4H-SiC in P63mc, P on Si's site next to a vacancy of Si, on the hexagonal site of Si and the quasi-cubic site of Si, net spin 3 μB at charge 0 and 2 μB at charge -1, in a metastable form at charge 0
functional: hybrid DFT (HSE06)
remark: from an extrapolated curve; such barriers missed their lab check, and real ones can be far lower
electron capture barrier E_b (classical, CCD, initial charge state q = 0): 1.59 eV

HZO in Pc, S at the O position, on the O site with 2 Hf + 1 Zr neighbours at a mean 2.11 Å, net spin 0 μB at charge +4 and 1 μB at charge +3, in a metastable form at charge +4
functional: DFT (r2SCAN)
remark: it has rearranged away from the named sites; one charge is never the lowest (negative U); the host also self-traps holes; such barriers missed their lab check, and real ones can be far lower
ΔE_b for hole capture, q = +3 (classical, from potential energy curves along the configuration coordinate): 0.15 eV

tetragonal strontium titanate in I4/mcm, Ti vacancy defect, net spin 1 μB at charge -3 and 0 μB at charge -4
functional: hybrid DFT (HSE06)
remark: one charge is never the lowest (negative U); depends on the cell's size; may include a distortion of the host itself; such barriers missed their lab check, and real ones can be far lower
electron capture barrier E_b (classical, CCD, initial charge state q = -3): 0.14 eV

zinc-blende indium phosphide in F-43m, Pt at the In position, net spin 3 μB at charge 0 and 2 μB at charge -1
functional: HISS
remark: the spin is unsure; from an extrapolated curve; such barriers missed their lab check, and real ones can be far lower
ΔE_b for hole capture, q = -1 (classical, from potential energy curves along the configuration coordinate): 0.52 eV